Formula	System	Theory	Remark	Result
V_Si close to the interface between pseudomorphic Ge and Si(001)	4.8 Å into the Si from interface 1, at a site bonded to 4 Si, Fermi level at the VBM of Ge, against Si	r²SCAN	one site in one model; not checked against measurements	defect formation energy in charge state 0 3.93 eV; defect formation energy in charge state -1 3.57 eV; defect formation energy in charge state -2 3.31 eV
4H-SiC	(Ga<sub>Si</sub> + F<sub>C</sub>) complex, 4H polytype, charge +2, on the Si site with 4 C at 1.89 to 1.90 Å and the C site with 4 Si at 1.89 Å, atom: C with 3 Si at 1.85 to 1.88 Å and 1 Ga at 1.93 Å, 1.9 Å from the defect	r²SCAN	-	net Bader charge on C in the ground state -2.49 e; Δq<sub>Bader</sub>(C) relative to the pristine bulk 0.28 e